Calculated properties

1. amorphous HfO2 with 6.7 OH per nm², methoxo(methyl)bis(methylcyclopentadienyl)hafnium adsorbed on a full inhibitor layer of butanethiol (bound by BuSH + OH* → C4H9S* + H2O; 3.3 per nm²), less one molecule per cell,, 1.19 nm² cell: HSE06-D3(BJ)//r2SCAN+rVV10 (remark: not checked against measurements; one patch of a glass that a learned potential made) molecular adsorption energy (negative if bound) -1.01 eV
2. amorphous Si3N4 with 4.3 NH2 and 4.3 NH per 100 Å² of surface, RuO4 adsorbed on a full inhibitor layer of butyltrihydroxysilane (bound by Si(nBu)(OH)3 + NH2* → SiC4H11O3* + NH3; 3.4 per nm²), less one molecule per cell,, cell footprint 1.16 nm²: rev-vdW-DF2//r2SCAN+rVV10 (remark: not checked against measurements; one patch of a glass that a learned potential made; the reference layer relaxed to a lower form; the slab has a lower form) molecular adsorption energy (negative if bound) -0.75 eV
3. model Ru native oxide: disordered RuO2 overlayer on Ru(0001), 3.8 OH per nm², bis(ethylcyclopentadienyl)ruthenium adsorbed on a full inhibitor layer of (dimethylamino)trimethylsilane (bound by SiMe3(NMe2) + H* → SiC3H9* + C2H7N; 2.5 per nm²), cell footprint 1.57 nm²: rev-vdW-DF2//r2SCAN+rVV10 (remark: not checked against measurements; its electronic state is in doubt; one patch of a glass that a learned potential made) molecular adsorption energy (negative if bound) -0.62 eV
4. W(110) (clean surface), 1-octanethiol adsorbed, cell footprint 1.48 nm²: rev-vdW-DF2//r2SCAN+rVV10 (remark: this method missed its lab check on desorption) molecular adsorption energy (negative if bound) -2.27 eV
5. a-Ta2O5 with a surface OH coverage of 4.7 per nm², bis(ethylcyclopentadienyl)ruthenium adsorbed on a full inhibitor layer of (dimethylamino)trimethylsilane (bound by SiMe3(NMe2) + H* → SiC3H9* + C2H7N; 3.9 per nm²), cell footprint 1.27 nm²: HSE06-D3(BJ)//r2SCAN+rVV10 (remark: not checked against measurements; crowded by its periodic images; one patch of a glass that a learned potential made; the slab has a lower form) molecular adsorption energy (negative if bound) -0.85 eV
6. hydroxylated monoclinic ZrO2(-111), with 4.5 bridging OH per nm², HfCl4 adsorbed on a full inhibitor layer of acetylacetone (enol) (bound by Hacac + OH* → C5H7O2* + H2O; 3.0 per nm²), 1.33 nm² cell: ωB97M-V//r2SCAN+rVV10 (remark: not checked against measurements; the adsorbed precursor has a lower state, perhaps behind a barrier) molecular adsorption energy (negative if bound) -0.42 eV
7. a-SiO2 with a surface OH coverage of 4.1 per nm², trimethylaluminium adsorbed on a full inhibitor layer of bis(dimethylamino)dimethylsilane (bound by SiMe2(NMe2)2 + H* → SiC4H12N* + C2H7N; 2.1 per nm²), cell footprint 1.45 nm²: HSE06-D3(BJ)//r2SCAN+rVV10 (remark: not checked against measurements; one patch of a glass that a learned potential made; the slab has a lower form) molecular adsorption energy (negative if bound) -1.21 eV
8. Ru(0001) (clean surface), tricarbonyl(trimethylenemethane)ruthenium adsorbed on a full inhibitor layer of hexanethiol (bound by HexSH → C6H13S* + ½ H2; 5.7 per nm²), less one molecule per cell,, cell footprint 1.57 nm²: rev-vdW-DF2//r2SCAN+rVV10 (remark: not checked against measurements) molecular adsorption energy (negative if bound) -0.50 eV
9. clean TiN(100) surface, MoCl5 adsorbed on a full inhibitor layer of butylphosphonic acid (bound by BuPO3H2 → PC4H10O3* + ½ H2; 5.6 per nm²), cell footprint 1.78 nm²: rev-vdW-DF2//r2SCAN+rVV10 (remark: not checked against measurements; the adsorbed precursor is ionized, so this holds only at about one per cell) molecular adsorption energy (negative if bound) -0.96 eV
10. amorphous Al2O3 with 7.2 OH per nm², bis(cyclopentadienyl)dihydridomolybdenum adsorbed on a full inhibitor layer of acetic acid (bound by AcOH + OH* → C2H3O2* + H2O; 5.4 per nm²), 1.11 nm² cell: HSE06-D3(BJ)//r2SCAN+rVV10 (remark: not checked against measurements; one patch of a glass that a learned potential made; the reference layer relaxed to a lower form; the slab has a lower form) molecular adsorption energy (negative if bound) -0.65 eV
11. AlN(0001) with θ(NH2) = 0.75 and θ(NH3) = 0.25 per top-layer Al atom, butanal adsorbed, cell footprint 1.00 nm²: rev-vdW-DF2//r2SCAN+rVV10 (remark: not checked against measurements; a lower, reacted state exists; the polar slab has an unscreened field) molecular adsorption energy (negative if bound) -0.43 eV
12. bare Co(0001), MoOF4 adsorbed, 0.84 nm² cell: optB88-vdW//r2SCAN+rVV10 (remark: not checked against measurements; the adsorbed molecule has a nearly broken bond) molecular adsorption energy (negative if bound) -1.20 eV
13. Pt(111) (clean surface), tricarbonyl(cycloheptatriene)molybdenum adsorbed, cell footprint 1.07 nm²: optB88-vdW//r2SCAN+rVV10 (remark: not checked against measurements; a lower, reacted state exists; crowded by its periodic images; its electronic state is in doubt; the adsorbed molecule has a nearly broken bond) molecular adsorption energy (negative if bound) -3.45 eV
14. a-TiO2 with a surface OH coverage of 4.1 per nm², MoO2Cl2 adsorbed on a full inhibitor layer of bis(dimethylamino)dimethylsilane (bound by SiMe2(NMe2)2 + H* → SiC4H12N* + C2H7N; 2.0 per nm²), less one molecule per cell,, cell footprint 1.46 nm²: HSE06-D3(BJ)//r2SCAN+rVV10 (remark: not checked against measurements; one patch of a glass that a learned potential made) molecular adsorption energy (negative if bound) -1.20 eV
15. H/4H-SiC(0001) (one H on every first-layer Si), bis(ethylcyclopentadienyl)ruthenium adsorbed, cell footprint 0.98 nm²: ωB97M-V//r2SCAN+rVV10 (remark: not checked against measurements; crowded by its periodic images; on the hexagonally stacked one of this polytype's two terraces) molecular adsorption energy (negative if bound) -0.77 eV
16. Mo(110) (clean surface), diethyl sulfide adsorbed, cell footprint 1.12 nm²: RPBE//r2SCAN+rVV10 (remark: not checked against measurements) molecular adsorption energy (negative if bound) -0.97 eV
17. a-WO3 surface (4.1 OH nm⁻²) representing the native oxide of tungsten, MoCl5 adsorbed on a full inhibitor layer of (dimethylamino)trimethylsilane (bound by SiMe3(NMe2) + H* → SiC3H9* + C2H7N; 2.7 per nm²), cell footprint 1.46 nm²: r2SCAN+rVV10 (remark: not checked against measurements; one patch of a glass that a learned potential made) molecular adsorption energy (negative if bound) -0.48 eV
18. bare Cu(111), RuO4 adsorbed on a full inhibitor layer of hexanethiol (bound by HexSH → C6H13S* + ½ H2; 6.1 per nm²), less one molecule per cell,, 1.48 nm² cell: r2SCAN+rVV10 (remark: not checked against measurements) molecular adsorption energy (negative if bound) -3.16 eV
19. amorphous MoO3 with 4.1 OH per nm² (a model of molybdenum's native oxide), butanal adsorbed, 1.46 nm² cell: HSE06-D3(BJ)//r2SCAN+rVV10 (remark: not checked against measurements; one patch of a glass that a learned potential made) molecular adsorption energy (negative if bound) -0.93 eV
20. Cl-terminated Si(100)-(2×1), one Cl per surface dimer atom, SiH4 adsorbed, cell footprint 1.18 nm²: rev-vdW-DF2//r2SCAN+rVV10 (remark: not checked against measurements) molecular adsorption energy (negative if bound) -0.13 eV